DFT results

Calculations on orthorhombic VNiSi (#74) with PBEsol yield a volume of 11.5 Å³/atom.